Compound	System	Functional	Remark	Normal component of the Cl kinetic energy after 104.15 fs [eV]
initially bare Al(111), then modified (added Cl: 1.2 per nm²)	recoil ejection of Cl from the surface, kick along the outward normal to the Cl atom, which has 1 Cl-Al bond to the surface and is outermost, 0.83 nm² cell at 0 K, one trajectory after a recoil of 4.799 eV	r2SCAN molecular dynamics	the fragment may still share charge with the slab where its flight was stopped	1.15